Calculated properties

DFT (PBEsol) predicts that tetragonal MgMoAu2 (P4/mmm) has a volume of 16.3 Å³/atom.